Computed values

HSE06 hybrid DFT gives the Zr-Al pair (Zr_Hf–Al_Hf) in HfO2 in Pca21, #29 (remark: the host may rearrange around Al_Hf–Zr_Hf(+2); another spin is within 0.1 eV) a net spin moment (charge +2) of 1 μB.